DFT results

1. F/Si0.5Ge0.5(100)-(2×1) at a coverage of one F on each dimer atom, etch step F2(g) → F (on a further Si) + F (on the site's own Si and its neighbour Ge), with the surface's Si-Ge parted (the first reaction of F2 near the Si-Si back bond of (*Ge)(*GeF)(*Si)SiF), at a site with one Si that starts bonded to F at 1.59, Si at 2.35, Ge at 2.39 and Ge at 2.47 Å, 1.22 nm² cell: HSE06-D3(BJ)//r2SCAN+rVV10 (remark: not checked against measurements; one random arrangement of the alloy) pre-reaction adsorption energy (negative = favorable) 0.02 eV, energy of the product state with respect to the non-interacting reactants -6.47 eV
2. amorphous SiO2 surface with an OH density of 4.1 nm⁻², etch step (*O)3Si(OH) + HF(g) → (*O)2SiF(OH) + *OH (HF breaking the Si-O back bond), Si site with initial Si–O bond lengths of 1.59, 1.61, 1.64 and 1.65 Å, cell area 1.45 nm²: RPBE//r2SCAN+rVV10 (remark: not checked against measurements; one patch of a glass that a learned potential made; one site of one small amorphous model; the surface is metastable, as it has a lower form) pre-reaction adsorption energy, negative for a bound state -0.43 eV, reaction energy ΔEr from the isolated reactants to the product 0.32 eV, product energy relative to the isolated reactants, at the most favourable site found -1.25 eV
3. Si(100)-(2×1), with one OH and one H on each dimer, and every OH on the same side of the row, reaction O-H* + MoO2Cl2 → O-MoO2Cl* + HCl (first ligand exchange), 1.18 nm² cell: r2SCAN+rVV10 (remark: not checked against measurements) adsorption energy prior to reaction, negative for binding -0.95 eV, E_rxn (separated products vs. separated reactants) -0.21 eV, ΔE_rxn from the separated reactants to the adsorbed products, prior to desorption -0.35 eV, desorption energy of the gaseous product 0.15 eV